| Compound | Symmetry | System | Method | Work function [eV] |
|---|---|---|---|---|
| Zr2MoN3 | C2/m | (100) surface, 5.7 Å film | HSE | 3.08 |